Calculations on the gas-phase dissociative electron attachment e⁻ + SbHMe2 → SbMe2 + H⁻ with CCSD(T)//ωB97X-D3(BJ) (remark: not checked against measurements) yield a thermodynamic energy threshold E_thr at 0 K of 2.08 eV.
With DFT-HSE06, we obtain for Pca21-phase ZrO₂ with tin on 6.25% of its cation sites and charge-uncompensated vacancies on 1.56% of its O sites (zero stress, one Zr₃₀Sn₂O₆₃ special quasirandom structure (SQS)) (remark: not checked against measurements) an a of 5.287 Å, a lattice parameter b of 5.049 Å and a c-axis lattice parameter of 5.094 Å.
Calculations on polar orthorhombic (Pca21) ZrO2 with Sn on 3.12% of the cation sites and uncompensated vacancies on 3.12% of the O sites (stress-free, one quasi-random Zr31SnO62 cell, uniform polarization reversal with the polar and spacer layers swapping roles) with r2SCAN+rVV10 yield a transition-state volume per cation of 34.05 Å3 and a computed E_gap (at the transition state) of 1.95 eV.
With ωB97M-V/SMD//B3LYP-D4, we obtain for Si–Sn bond cleavage in SiH₂(OH)-SnH₃ (a cluster model of SiGeSn) by OH⁻ in aqueous solution (associative pathway, 3 additional explicit waters, etchant concentration 1 mol/L) (remark: this method missed its lab check; the change with temperature is unreliable) an overall free-energy barrier ΔG‡ (80 °C, largest climb from the reactants or any earlier minimum) of 55.0 kJ/mol and a log10 of the per-bond transition state theory rate in s⁻¹ at 80 °C in 1 M etchant of 4.7.
With transition-state theory with Eckart tunneling on ωB97M-V//ωB97X-D3(BJ), we obtain for the gas-phase reaction HfCl4 + SiH3OSiOSiH3 → Hf(SiCl(OSiH3)2)Cl3 (second reactant: a molecular model of a twofold Si, which is a silylene; surface modeled: silica) (remark: not checked against measurements; overstated, as the saddle lies below the reactants) a log10 of the fraction of collisions leading to reaction at 100 °C (high-pressure limit) of -1.7, a log10 of the fraction of collisions leading to reaction at 200 °C (high-pressure limit) of -2.7, a log10 of the fraction of collisions leading to reaction at 300 °C (high-pressure limit) of -3.3 and a log10 of the fraction of collisions leading to reaction at 400 °C (high-pressure limit) of -3.7.
Calculations on an O atom (bonded to 3 In; 2.65 Å from the defect) at an O vacancy (charge +2; the missing O was bonded to 1 Ga and 2 Zn; nearest metals Zn at 2.4 Å, Zn at 2.5 Å, Ga at 2.7 Å, In at 2.9 Å and Ga at 3.4 Å) in amorphous 5:1:3 indium-gallium-zinc oxide with LAK on r2SCAN geometries (remark: such values missed their lab check; a learned potential made the glass) yield a ¹⁷O quadrupolar coupling constant C_Q of 4.66 MHz.
Calculations on an H atom (neighbours Ga at 1.65 Å (which has 3 O), In at 1.89 Å (4 O); nearest O at 2.75 and 2.76 Å) at an O vacancy holding one H (charge +1; as H on metal; the missing O was bonded to 1 In, 1 Ga and 1 Zn; nearest metals Ga at 1.8 Å, In at 2.0 Å, Zn at 2.8 Å, In at 3.4 Å and Zn at 3.7 Å) in amorphous In-Ga-Zn oxide (In:Ga:Zn = 5:1:6) with HSE06 on r2SCAN geometries (remark: such values missed their lab check, which had only other elements; a learned potential made the glass) yield a nuclear quadrupole coupling constant C_Q of ²H of 0.072 MHz and an EFG asymmetry parameter η of 0.34.
With rev-vdW-DF2//r2SCAN+rVV10, we obtain for bis(1-dimethylamino-2-propoxo)copper adsorbed on α-cristobalite SiO2(101) with 4.9 single silanols per nm² (not dissociated, surface concentration 0.61E14 cm-2) (remark: the same calculation in r2SCAN+rVV10 missed its lab check) an adsorption energy, defined as E(adsorbate/surface) − E(surface) − E(free adsorbate) of -1.76 eV.
With r2SCAN on HSE06 geometries, we obtain for interstitial carbon (Cᵢ) in GaAs (charge +1, spin 1/2, about C2v symmetry, nucleus: Ga with 4 As at 2.44 to 2.45 Å, 6.21 Å from the atom with the most spin, mean of 2 alike) a net spin within the atom's Voronoi cell of 0.001 electrons.
Calculations on substitutional tellurium (TeC) in cubic diamond (C) (charge state +2, free-carrier scattering neglected, defect concentration 1 × 10²⁰ cm⁻³) with HSE06 (partly with r2SCAN force constants) + T-matrix and Boltzmann transport (remark: the same calculation in r2SCAN missed its lab check on dopants that give free carriers; from a small supercell, whose images affect the defect strongly) yield a loss of lattice thermal conductivity (LTC) at room temperature of 81 % and an additional thermal resistivity at room temperature of 1.6 m K/kW.
Calculations on the reaction NH₂* + O* → NH* + OH* on the Pt(111) surface with rev-vdW-DF2 (remark: not checked against measurements) yield a reaction energy with each species adsorbed separately of -0.07 eV.
With HSE06 on r2SCAN geometries, we obtain for an In atom (neighbours O at 2.06, 2.08, 2.09, 2.15 and 2.16 Å; nearest metal Ga at 2.93 Å; 4.96 Å from the defect) at an O vacancy holding one H (charge 0; as H on metal; the missing O was bonded to 1 In, 1 Ga and 1 Zn; nearest metals Ga at 1.9 Å, Zn at 2.3 Å, In at 2.3 Å, Zn at 2.7 Å and In at 3.2 Å) in a-InGaZnO₄ at a low density of 5.24 g/cm³ (remark: a learned potential made the glass; it may ionize in a larger cell; this form is never the stable one in HSE06) a s-projected atomic spin population (PAW sphere) of 0.001 electrons, an on-site p spin magnetisation within the PAW radius of 0.000 electrons and an atomic d spin population ρ_d within the PAW radius of 0.000 electrons.
Calculations on the decomposition of surface-bound SiHN(CH₃)₂ to surface-bound SiN(CH₃)₂ and hydrogen adatom on Mo(321) with rev-vdW-DF2 yield a breaking Si-H bond distance at the TS of 2.05 Å, a TS imaginary mode frequency with a frozen slab (absolute value) of 595 cm-1, a Q_ads^TS (Bader, net) of -0.57 e and a zero-point energy correction to the forward activation energy of -0.06 eV.
With PBEsol ΔSCF on r2SCAN geometries, we obtain for a Zr atom (bonded to 6 O at 2.04 to 2.34 Å and 1 F at 2.24 Å; bonded to the added F; 2.9 Å into the orthorhombic Hf0.5Zr0.5O2 from the electrode's outer plane that the polarization points away from) at F on O's site (1.3 Å outside the electrode's outer plane that the polarization points away from) in a stack of orthorhombic Hf0.5Zr0.5O2 between TiN(111) electrodes with 5.6 more O per nm² (remark: atoms' shifts narrowly missed their lab check; one small model of the interface; the oxide has a head-to-head domain wall; a final state screened by an electron from the metal, up to 1 eV under the poorly screened one; the oxide's binding energies are probably too high) a ΔE_B(Zr 3d) relative to ZrF₄ vapor (solid referred to the Fermi level, vapor to the vacuum level) of -8.75 eV.
Calculations on the Cl-on-Se substitutional defect in suspended monolayer 2H-WSe₂ subjected to 2% equibiaxial tension with rev-vdW-DF2 (remark: depends on the cell's size; a carrier spreads over the cell; not checked against measurements) yield a neutral-state formation energy with gaseous Cl₂ and solid selenium as the reference phases of 1.02 eV.
Calculations on the reaction O-H* + HfCp2Me2 → O-Hf(C5H5)Me2* + CpH (HfCp2Me2 = bis(cyclopentadienyl)dimethylhafnium) at a full inhibitor layer of butanethiol (bound by BuSH + OH* → C4H9S* + H2O; 3.3 per nm²), less one molecule per cell, on a-HfO₂ slab with 6.7 surface OH per nm² (at a gas pressure of 10 Pa, in a 1.19 nm² simulation cell) with transition-state theory on rev-vdW-DF2//r2SCAN+rVV10 (remark: not checked against measurements; one patch of a glass that a learned potential made; with estimated vibrations) yield a log10 of the surface reaction rate constant relative to the adsorbed state, k in s⁻¹, T = 250 °C of -0.7.
With ωB97M-V//PBE0-D3(BJ), we obtain for the gas-phase reaction [GaH2(OtBu)]2 → 2 GaH2(OtBu) (remark: not checked against measurements) a dissociation enthalpy at 298 K of 199.6 kJ/mol, a Gibbs free energy change of the reaction at 298 K and 1 bar of 137 kJ/mol, a Gibbs free energy change of the reaction at 500 K and 1 bar of 92 kJ/mol and a Gibbs free energy change of the reaction at 700 K and 1 bar of 48 kJ/mol.
With CCSD(T)//PBE0-D3(BJ), we obtain for the gas-phase reaction HfCp2Me2 → HfCp2Me + Me (remark: not checked against measurements) a BDE_298 of 284.4 kJ/mol.
Calculations on the gas-phase dissociative ionization e⁻ + NbCl5(NH3) → NbCl5 + NH3⁺ + 2 e⁻ with PBE0-D3(BJ)//ωB97X-D3(BJ) (remark: not checked against measurements) yield a thermodynamic energy threshold E_thr at 0 K of 11.09 eV.
With HSE06+rVV10 on r2SCAN+rVV10 geometries, we obtain for one W adatom on free-standing monolayer 1H-MoS₂ with three vacant S columns around one ring (adatom binding site, substrate supercell of 75 atoms) an E_HOMO − E_vac (atom side) of -5.90 eV and a LUMO energy relative to the vacuum level on the atom's side of -4.70 eV.
With DFT-r2SCAN, we obtain for cobalt on the tantalum site (CoTa) in TaSi₂ (P6₂22) (remark: it's magnetic in only some functionals) a defect relaxation volume (243-site supercell) of -6.2 Å3, a separation between the defect atom and its nearest Si neighbour of 2.53 Å, a Bader net charge of the cobalt atom forming the defect of 0.03 e and a μ_Co of the defect atom (local, > 0 if aligned with the cell moment) of 1.11 μB.
Calculations on ruthenium incorporated at one Si lattice site 4.4 Å beneath the Si-terminated (112) surface of WSi₂ (tetragonal) (structural relaxation displaces ruthenium from the site) with BEEF-vdW on rescaled rev-vdW-DF2 geometries (remark: the same calculation in rev-vdW-DF2 missed its lab check on pure metals) yield a substitution energy of Ru for Si relative to bulk Ru and bulk Si of 2.39 eV.
Calculations on AlN (wurtzite), Lu content 33.3% of cation sites ((0001) film biaxially strained by +2%, one Al₃₂Lu₁₆N₄₈ SQS, P reversal in 48 f.u., lowest path found, path unconstrained) with r2SCAN+rVV10 yield a transition-state volume per cation of 24.88 Å3, a c/a at the transition state of 1.491 and a computed E_gap (at the transition state) of 2.98 eV.
With binary-encounter-Bethe (BEB) theory on Hartree-Fock orbitals with an ωB97M-V threshold, we obtain for gaseous Me2S2 (name: dimethyl disulfide) (remark: not checked against measurements) a rate coefficient for ionization by electron impact (Maxwell–Boltzmann distribution, k_BT_e = 2 eV) of 5.4e-16 m³/s, a rate coefficient for ionization by electron impact (Maxwell–Boltzmann distribution, k_BT_e = 3 eV) of 3.7e-15 m³/s, a rate coefficient for ionization by electron impact (Maxwell–Boltzmann distribution, k_BT_e = 5 eV) of 2.1e-14 m³/s and a rate coefficient for ionization by electron impact (Maxwell–Boltzmann distribution, k_BT_e = 10 eV) of 1e-13 m³/s.